First-principles data

Formula & Space group & System & Functional & Remark & Result \\
\hline
Al1 N3 Sc2 & P21/m & neutral Sc vacancy (VSc) (site 1 of 2), 24-atom cell & DFT-r2SCAN & doubtful: the moment doesn't fit the electron count, so bands are partly filled on this k-mesh & total spin magnetic moment of the cell 1.66 μ_B; largest on-site spin moment 0.258 μ_B \\
β-Ge3N4 & P63/m & neutral N vacancy (site 2 of 2), 28-atom cell & PBEsol+D3(BJ) & doubtful & total spin magnetic moment of the cell 0.398 μ_B; largest on-site spin moment 0.019 μ_B \\
GaAlPSb & P3m1 & Hg substituting for Al, 11.1% Hg & PBE+D3(BJ) & doubtful & total spin magnetic moment of the cell 0.113 μ_B; largest on-site spin moment 0.020 μ_B \\
α-quartz SiO2 & - & Ag at the Si position (AgSi), 1 in 9 & DFT-PBEsol & - & total spin magnetic moment of the cell 1 μ_B; largest on-site spin moment 0.115 μ_B \\
Ce1 O3 Sr1 & P3m1 & K at the Sr position (KSr), 1 in 6 & r2SCAN+D3(BJ) & doubtful & total spin magnetic moment of the cell 0.126 μ_B; largest on-site spin moment 0.030 μ_B \\
Al2 N1 P1 & R3m & Ge at the P position (GeP), 25% Ge & PBEsol+D3 & doubtful & total spin magnetic moment of the cell 0.112 μ_B; largest on-site spin moment 0.034 μ_B \\
O2 V1 & Pnma & N at the O position (N_O) (2-fold site), 1 in 16 & DFT-PBEsol & - & total spin magnetic moment of the cell 6.916 μ_B; largest on-site spin moment 0.712 μ_B \\
Mo4 S3 Se1 Te4 & - & Ta at the Mo position (TaMo) (next to 2 S, 1 Se and 3 Te) in a sheet, 1 in 16 & DFT-r2SCAN & - & total spin magnetic moment of the cell 1 μ_B; largest on-site spin moment 0.137 μ_B \\
Al1 Ga2 N3 & I-4m2 & neutral Al vacancy (VAl), 30-atom cell & DFT-PBEsol & - & total spin magnetic moment of the cell 3 μ_B; largest on-site spin moment 0.412 μ_B \\
alpha-TeO2 & - & P at the O position (PO), 1 in 16 & DFT-PBEsol & - & total spin magnetic moment of the cell 1 μ_B; largest on-site spin moment 0.258 μ_B \\
Na2SiO3 & Cmc21 & neutral Na vacancy, 36-atom cell & DFT-PBEsol & doubtful & total spin magnetic moment of the cell 1 μ_B \\
Al6 N8 Si1 Zn1 & Pm & neutral Al vacancy (VAl) (site 1 of 4), 32-atom cell & DFT-PBE & - & total spin magnetic moment of the cell 3 μ_B; largest on-site spin moment 0.531 μ_B \\
ordered Ge0.5Si2.5N4 & Pm & neutral Si vacancy (VSi) (site 5 of 5), 28-atom cell & DFT-PBEsol & - & total spin magnetic moment of the cell 1.996 μ_B; largest on-site spin moment 0.643 μ_B \\
Ge2 N4 Si1 & Cc & neutral N vacancy (VN) (site 2 of 4), 28-atom cell & DFT-PBEsol & - & total spin magnetic moment of the cell 1 μ_B; largest on-site spin moment 0.147 μ_B \\
HfZr3O8 & Pmm2 & Bi substituting for Zr (site 1 of 2), 1 in 6 & DFT-PBE & - & total spin magnetic moment of the cell 0.979 μ_B; largest on-site spin moment 0.160 μ_B \\
Eu1 Mg4 Sb4 Sr1 & P2/m & Ge at the Sb position (GeSb) (site 1 of 2), 25% Ge & DFT-PBEsol & doubtful & total spin magnetic moment of the cell 6.666 μ_B; largest on-site spin moment 6.665 μ_B \\
LuYO3 & P3m1 & Zr substituting for Lu, under +1% of biaxial strain in the (0001) plane, 1 in 6 & HSEsol & doubtful: the k-mesh, or the interpolation on it, may be too coarse & total spin magnetic moment of the cell 0.000 μ_B; largest on-site spin moment 0.000 μ_B \\
Ga2 In2 S1 Se3 & P3m1 & Cd at the Ga position (CdGa) (site 2 of 2), 1 in 8 & r2SCAN+rVV10 & doubtful: the moment doesn't fit the electron count, so bands are partly filled on this k-mesh & total spin magnetic moment of the cell 0.778 μ_B; largest on-site spin moment 0.050 μ_B \\
ordered Hg0.5Zn0.5S & R3m & neutral S-on-Hg antisite (SHg), 28-atom cell & DFT-PBE & - & total spin magnetic moment of the cell 2 μ_B; largest on-site spin moment 0.589 μ_B \\
Al3 As1 Sb2 & P3m1 & Se at the Sb position (SeSb) (site 3 of 4), 1 in 12 & DFT-PBEsol & doubtful & total spin magnetic moment of the cell 0.346 μ_B; largest on-site spin moment 0.010 μ_B \\
Ge1 S1 Sb2 Te3 & - & neutral Sb-on-S antisite (SbS) in a sheet, 28-atom cell & revTPSS & doubtful & total spin magnetic moment of the cell 0.039 μ_B; largest on-site spin moment 0.003 μ_B \\
Mg3 Mn1 O4 & C2/m & Ni at the Mn position (NiMn), 1 in 6 & DFT-HSE06 & - & total spin magnetic moment of the cell 3 μ_B; largest on-site spin moment 4.209 μ_B \\
NaBiF6 & Fm-3m & neutral Bi vacancy, 32-atom cell & DFT-r2SCAN & doubtful & total spin magnetic moment of the cell 5 μ_B \\
β-Si3N4 & P63/m & neutral N vacancy (VN) (site 1 of 2), 42-atom cell & DFT-PBE & - & total spin magnetic moment of the cell 0.999 μ_B; largest on-site spin moment 0.104 μ_B \\
Al2 Mg1 O6 Ti1 & P-3m1 & Cu at the Mg position (CuMg), 1 in 4 & DFT-PBEsol & doubtful: the moment doesn't fit the electron count, so bands are partly filled on this k-mesh & total spin magnetic moment of the cell 1.25 μ_B; largest on-site spin moment 0.774 μ_B \\
NbWS4 & P-6m2 & V substituting for Nb, 1 in 4 & DFT-r2SCAN & doubtful & total spin magnetic moment of the cell 2.168 μ_B \\
Ni1 O1 & R-3m & neutral Li interstitial (Li_i), 28-atom cell & AM05 & doubtful: the moment doesn't fit the electron count, so bands are partly filled on this k-mesh & total spin magnetic moment of the cell 0.812 μ_B; largest on-site spin moment 1.171 μ_B \\
SnSiGe2 & P3m1 & neutral Ge vacancy (site 6 of 6), 36-atom cell & DFT-PBE & doubtful & total spin magnetic moment of the cell 0.218 μ_B; largest on-site spin moment 0.022 μ_B \\
antiferroelectric orthorhombic PbHfO3 & - & neutral Pb vacancy (VPb) (8-fold site), 40-atom cell & DFT-r2SCAN & doubtful: the moment doesn't fit the electron count, so bands are partly filled on this k-mesh & total spin magnetic moment of the cell 0.902 μ_B; largest on-site spin moment 0.092 μ_B \\
ordered Ge1.5Si1.5N4 & P-6 & Al at the Si position (AlSi), 1 in 6 & DFT-PBEsol & doubtful: the moment doesn't fit the electron count, so bands are partly filled on this k-mesh & total spin magnetic moment of the cell 0.778 μ_B; largest on-site spin moment 0.119 μ_B \\
Cl8 Mn1 Na6 & Fm-3m & neutral Cl vacancy (VCl) (5-fold site), 30-atom cell & DFT-PBE & - & total spin magnetic moment of the cell 9 μ_B; largest on-site spin moment 4.471 μ_B \\
Se5S & C2 & Br substituting for Se (site 1 of 3), 1 in 30 & PBE+D3 & - & total spin magnetic moment of the cell 1 μ_B; largest on-site spin moment 0.469 μ_B \\